{"formula": "ordered Zr0.5Ti0.5Se1.75S0.25", "sg": "Cm", "xc": "r2SCAN+D3(BJ)", "formation energy [eV per atom]": -1.45}
{"formula": "CO2", "sg": "C2", "xc": "r²SCAN", "calculated bandgap [eV]": 8.48}
{"formula": "ScAg3As2O8", "sg": "C2/m", "case": "+1% uniaxial deformation along [010]", "xc": "B3PW91", "calculated minimum direct energy gap [eV]": 3.114}
{"formula": "tetragonal SiS2", "sg": "I-42d", "xc": "GLLB-SC", "calculated bandgap [eV]": 5.34}
{"formula": "BaZn3In", "sg": "I4mm", "xc": "HSE", "atomic volume [A^3/atom]": 24.7}
{"formula": "Al2CO (aluminum monoxycarbide)", "sg": "I-42d", "xc": "WC", "remark": "doubtful: it includes the strain energy of another functional's geometry", "formation energy [eV per atom]": -1.28}
{"formula": "GaN (gallium(III) nitride)", "case": "[0001], [1-100] shear strain component = +4.5%", "xc": "PET-OMat-S (machine-learned potential)", "E_strain [meV/atom]": 7.361, "σ_shear [GPa]": 4.330}
{"formula": "Sc6SbAs3Se2", "sg": "C2", "xc": "GGA-PBEsol", "Debye temperature (elastic) [K]": 394.7}
{"formula": "TaNb3Au2", "sg": "Amm2", "case": "on the lattice of TaMo3Au2", "xc": "r²SCAN", "mean nearest-neighbour distance [Å]": 2.733, "average Nb-site bond length (14 nearest neighbors) [Å]": 2.960}
{"formula": "In2Al2NSb3", "sg": "Pmm2", "xc": "r²SCAN", "atomic volume [A^3/atom]": 25.8}
{"formula": "Sr2MgN6C6O6", "sg": "R-3", "xc": "MACE-MPA-0 (machine-learned potential)", "bulk modulus [GPa]": 72}
{"formula": "wurtzite CdSe", "sg": "P63mc", "case": "+2.25% shear strain between [1-100] and [0001]", "xc": "bond-order (force field)", "E_strain [meV/atom]": 0.718, "σ_shear [GPa]": 0.404}